formula & system & theory & remark & result \\
\hline
polar Pca2₁ phase of ZrO2 with 3.12 cat.% Si & zero stress, single Zr31SiO64 SQS, homogeneous polarization switching via Pbcm, O ions crossing the cation planes & DFT-r2SCAN & the same calculation in r2SCAN+rVV10 missed its lab check; real films switch at far lower fields & intrinsic coercive field from the maximum slope of the switching path, forward 17.3 MV/cm; intrinsic coercive field from the maximum slope of the switching path, backward 17.3 MV/cm \\
interstitial Mg atom in porous organosilicate glass (SiCOH) with two methyls per three Si atoms & q = +2, midgap Fermi level, mean over the most stable site in each supercell & DFT-r2SCAN & not checked against measurements; the glass is a bond-switching model & solution energy relative to bulk Mg 0.83 eV; solution energy with a gas-phase Mg atom as reference -0.88 eV \\
bare amorphous Al2O3 substrate & O atom (in OH; bonded to H, and to Al of the surface; accepting an H bond from O) of reacted H2O (split into OH (on Al) and H (on O)), adsorption density 0.90 nm⁻² & PBEsol ΔSCF on r2SCAN+rVV10 geometries & not checked against measurements; one small patch, and a learned potential made the glass; other products may be lower & XPS chemical shift of O 1s vs. O bonded to 2 H in H2O(g) -1.97 eV \\
ScF3(100) at its fivefold site & reaction ScBr3* → Sc vacancy + ScBr3(g) at a top Sc atom (originally bonded to 5 F), 1.62 nm² cell & r2SCAN+rVV10 & not checked against measurements; a state may be metastable; the vacancy's form may be peculiar to r2SCAN+rVV10 & E_des(etch product) 5.14 eV \\
the aqueous cleavage of the Si-Si bond of SiF-Si under the dimer of a nine-atom cage cut from Si(100) and capped with H (a cluster model of silicon) by water & 3 further explicit waters, in pure water, direct path with no adduct & PBE0-D3(BJ)/SMD//B3LYP-D4 & this method missed its lab check; a structure keeps a stray imaginary mode; the vibrations don't confirm a saddle; a lower path may exist & ΔG‡(25 °C, largest rise from reactants or any earlier minimum) 98.4 kJ/mol; log₁₀(k_TST/s⁻¹) per bond (pure H₂O, 25 °C) -4.4 \\
4H-SiC & As_Si-V_C associate, hh configuration (C at an h site, Si at an h site), magnetic moment 0 μB in charge state +1 and 1 μB in charge state 0 & DFT-r2SCAN & the carrier changes its orbital on the way; from an extrapolated curve; such barriers missed their lab check, and real ones can be far lower & E_b,n (classical, CC diagram, q = +1 before capture) 0.08 eV \\
gaseous MoMeCl4 & name: tetrachloro(methyl)molybdenum & ωB97X-D3(BJ) & - & zero-point vibrational energy 1.142 eV \\
InGaZnO4 (amorphous, quench rate = 270 K/ps) & Zn atom (bonded to 4 O; 2.83 Å from the defect) at an O vacancy holding one H (charge +1; as H on metal; the missing O was bonded to 2 In and 2 Zn; nearest metals In at 1.9 Å, In at 2.4 Å, Zn at 2.8 Å, Zn at 2.8 Å and Zn at 3.0 Å) & DFT-r2SCAN & not checked against measurements; a learned potential made the glass; without the cell's charged background, about 0.2 eV higher per unit of positive charge; with the core hole its sign may differ & initial-state zinc 1s core-electron binding energy minus its mean value in the film without defects -0.18 eV; initial-state Zn 1s core-level binding energy shift relative to the same atom in the defect-free structure 0.26 eV \\